When double perovskite NaBa<sub>2</sub>ReO<sub>6</sub> is calculated with DFT-r2SCAN, the net magnetic moment is 0.00 μB/atom.